First-principles data

Within DFT (r2SCAN), an isolated 0.61 nm thick (100) slab of Al3 Sc1 in Pm3̄m (3 atomic layers, both faces Al-terminated, with 6 O atoms/nm² adsorbed in an ordered layer on the top face) is found to have a vertical distance of oxygen above the slab's uppermost atom of 1.05 Å and a smallest O adatom–Al nearest-neighbour separation of 1.75 Å.